Simulation summary

- ordered CdSe0.5S0.5 in P-4m2, uniaxial [100] strain of +2%: PBE+D3(BJ) hole effective mass m_h* harmonically averaged over directions 0.221 m_e
- A-La2O3, (0001) in-plane biaxial strain of +1.5%: DFT-r2SCAN hole effective mass m_h* harmonically averaged over directions 1.744 m_e
- yttrium scandium indium nitride (YSc2In2N5) in R3m, (0001) in-plane biaxial strain of -3%: DFT-PBE hole effective mass m_h* harmonically averaged over directions 0.423 m_e, total energy per atom referenced to zero strain 30.84 meV atom⁻¹, average in-plane normal stress (+ tensile, − compressive) -13.35 GPa
- Ge2ZrSiO6 in P4/mmm: DFT-PBE (remark: doubtful) hole effective mass m_h* harmonically averaged over directions 1.512 m_e
- magnesium zinc selenide (Mg6ZnSe7) in R-3m: r²SCAN+D3(BJ)-ATM hole effective mass m_h* harmonically averaged over directions 0.710 m_e
- FeAsS in P2_1/c, -4.5% equibiaxial strain in (100), other strain components zero: DFT-r2SCAN (remark: doubtful) hole effective mass m_h* harmonically averaged over directions 1.152 m_e
- LiAsO3 in R3m: PBE+D3(BJ) hole effective mass m_h* harmonically averaged over directions 1.972 m_e
- ordered Sn0.5Si0.5O2 in P2, at p = 3 GPa: DFT (LDA) hole effective mass m_h* harmonically averaged over directions 2.249 m_e
- magnesium cadmium zinc selenide (Mg3CdZn2Se6) in P3m1: DFT-PBE hole effective mass m_h* harmonically averaged over directions 0.452 m_e, shear modulus (VRH average) 18.17 GPa, Young's modulus E in the Hill approximation 48.40 GPa, elastic constant C11 76.81 GPa, elastic constant C12 35.18 GPa
- Ba4Y2ScInSe10 in Cm: DFT (LDA) hole effective mass m_h* harmonically averaged over directions 0.441 m_e
- lithium fluoride (LiF), at p = 20 GPa: DFT-r2SCAN (remark: doubtful) hole effective mass m_h* harmonically averaged over directions 2.178 m_e
- Pb6S5Se in P-3m1, +3% biaxial strain in the (0001) plane: DFT-r2SCAN hole effective mass m_h* harmonically averaged over directions 0.170 m_e
- KH2PO3S in Cm, +1% equibiaxial strain in (010), other strain components zero: DFT-PBEsol (remark: doubtful) hole effective mass m_h* harmonically averaged over directions 8.237 m_e
- ordered GaSe0.75S0.25 in P3m1: PBEsol+D3(BJ) hole effective mass m_h* harmonically averaged over directions 0.291 m_e
- In3Ga5Se6S2 in P3m1: DFT (LDA) hole effective mass m_h* harmonically averaged over directions 0.207 m_e
- scandium gallium aluminum oxide (Sc2GaAlO6) in R3: DFT-PBEsol (remark: doubtful) hole effective mass m_h* harmonically averaged over directions 1.147 m_e
- potassium aluminum zirconium oxide (KAlZr2O6) in Amm2: DFT-PBEsol (remark: doubtful) hole effective mass m_h* harmonically averaged over directions 2.454 m_e
- barium strontium titanium oxide (BaSrTi2O6) in P4/mmm, at p = 1.5 GPa: DFT-PBE (remark: doubtful) hole effective mass m_h* harmonically averaged over directions 1.170 m_e
- cesium strontium vanadium oxide (Cs2SrV4O12) in P4/mmm, +3% uniaxial deformation along [001], cell otherwise fixed: DFT-PBEsol hole effective mass m_h* harmonically averaged over directions 3.084 m_e, total energy per atom referenced to zero strain 3.305 meV atom⁻¹, σ_uniaxial (tensile > 0) 2.143 GPa
- ordered InSe0.5S0.5 in P-6m2, (0001) in-plane biaxial strain of -1%: vdW-DF-C09 hole effective mass m_h* harmonically averaged over directions 0.188 m_e, total energy per atom referenced to zero strain 1.252 meV atom⁻¹, average in-plane normal stress (+ tensile, − compressive) -0.850 GPa
- indium aluminum gallium nitride (In3AlGa2N6) in P31m, uniaxial [0001] strain of -3%: DFT-PBEsol hole effective mass m_h* harmonically averaged over directions 0.307 m_e, total energy per atom referenced to zero strain 9.763 meV atom⁻¹, σ_uniaxial (tensile > 0) -7.656 GPa
- ordered Ge1.5Sn1.5N4 in R-3m, (11-20) in-plane biaxial strain of -1%: rSCAN hole effective mass m_h* harmonically averaged over directions 0.695 m_e
- ordered Ga0.5Al0.5N in P3m1, (0001) in-plane biaxial strain of -1.5%: DFT-PBEsol hole effective mass m_h* harmonically averaged over directions 0.671 m_e, total energy per atom referenced to zero strain 6.997 meV atom⁻¹, average in-plane normal stress (+ tensile, − compressive) -7.010 GPa
- TaNbO5 in P2/m: DFT-PBEsol (remark: doubtful) hole effective mass m_h* harmonically averaged over directions 2.098 m_e
- PbCsClBr2 in P4/mmm: DFT (LDA) hole effective mass m_h* harmonically averaged over directions 0.122 m_e
- rubidium bismuth oxide (RbBiO2) in R-3m: DFT (LDA) hole effective mass m_h* harmonically averaged over directions 1.848 m_e
- magnesium copper fluoride (MgCuF3) in P2/m: mBJ (remark: doubtful) hole effective mass m_h* harmonically averaged over directions 4.180 m_e
- La2S2Te in I4/mmm, at p = 6 GPa: PBE+D3 hole effective mass m_h* harmonically averaged over directions 0.320 m_e
- barium titanium tin oxide (Ba3Ti2SnO9) in Cmmm, at p = 2.5 GPa: PBEsol+U hole effective mass m_h* harmonically averaged over directions 1.129 m_e
- copper gallium aluminum oxide (Cu2GaAlO4) in P-3m1, with the lattice vectors of Cu2InAlO4: DFT-PBE (remark: doubtful) hole effective mass m_h* harmonically averaged over directions 4.092 m_e
- Ga2InAl5Sb2As6 in Pm, uniaxial [010] strain of +1%: r²SCAN+rVV10 hole effective mass m_h* harmonically averaged over directions 0.304 m_e
- Ge2SiN4 in Cc, uniaxial [010] strain of -3%: DFT-PBEsol (remark: doubtful) hole effective mass m_h* harmonically averaged over directions 1.309 m_e